With r2SCAN+rVV10, we obtain for the ligand transfer F* + SiBr4 → Br* + SiFBr3, which hands Br to a top Zr atom (originally bonded to 5 F and 3 O) on F-covered monoclinic ZrO2(-111), 18.0 F atoms/nm² (cell area 1.33 nm²) (remark: the product has a lower form; the starting site has a lower form; the surface is metastable, as it has a lower form) a r(Br–Zr) for the newly formed bond, product of 2.76 Å.